Computed values

Experiment gives LaMnSi (P4/nmm) a saturation moment per atom of 0.08 μB (PbFCl type). Within PBEsol, LaMnSi (P4/nmm) is found to have a total magnetic moment per atom of 0.6 μB per atom. Hf₃Nb₂C₃N₂ (I4/mmm, No. 139) was studied in r2SCAN, where its min. optical phonon freq. at Γ (imag. as negative) equals 99.19 cm^-1.